Calculated properties

- Si, N–C defect pair (N_i–C_i), charge 0, spin 1/2, about Cs symmetry, nucleus: Si with 1 N at 1.74 Å, 1 C at 1.84 Å and 3 Si at 2.32 to 2.50 Å, 1.84 Å from the atom with the most spin, mean of 2 alike: r2SCAN on HSE06 geometries (remark: the isotropic part lacks core polarization) isotropic ²⁹Si hyperfine coupling a 30.7 MHz, axial ²⁹Si hyperfine coupling b (A∥ = a + 2b) -0.97 MHz